{"compound": "the gas-phase reaction BHI2 → BI + HI", "method": "rev-vdW-DF2//PBE0-D3(BJ)", "remark": "not checked against measurements", "enthalpy change for the reaction at 298 K [kJ/mol]": 335.0}